DFT results

Formula, Theory, Remark, Nearest-neighbor distance of the Lu atom (to S) in the +1 charge state [Å], net Bader charge of Lu in the +1 charge state [e], Nearest-neighbor distance of the Lu atom (to S) in the 0 charge state [Å], net Bader charge of Lu in the 0 charge state [e], Nearest-neighbor distance of the Lu atom (to S) in the -1 charge state [Å], net Bader charge of Lu in the -1 charge state [e]
Lu on Mo's site in free-standing monolayer 2H-MoS2, hybrid DFT (HSE06), "such sites, shapes and spins missed their lab check", 2.56, 1.79, 2.58, 1.77, 2.57, 1.76